Simulation summary

According to rev-vdW-DF2, the band of the bend of OH bonded to two Hf (the higher in wavenumber of 2 such; one mode per cell) at the reacting site after the step O-H* + SiMe2(NMe2)2 → O-SiMe2(NMe2)* + HNMe2 on hydroxylated (-111) surface of monoclinic HfO2 with 2.3 terminal OH/nm² and 2.3 bridging OH/nm² (supercell cross-section 1.3 nm²) (remark: such values missed their lab check in r2SCAN+rVV10; the product may have lower forms) has a harmonic vibrational frequency of 929 cm⁻¹.
According to ωB97M-V//ωB97X-D3(BJ), the gas-phase dissociation HfMeCl⁻ → HfCl⁻ + CH3 (remark: not checked against measurements) has a dissociation energy D_0 of 3.54 eV.